- triclinic Hg2ZnSe3 in P1: rev-vdW-DF2 (remark: doubtful: the cell and its end members may not have kept one structure) E_mix (ref. HgSe and ZnSe, both P3221) 16.85 meV per atom
- triclinic HgZn5Se6 in P1: HSE06+D3(BJ) (remark: doubtful: it includes the strain energy of another functional's geometry) E_mix (ref. HgSe and ZnSe, both P3221) 20.72 meV per atom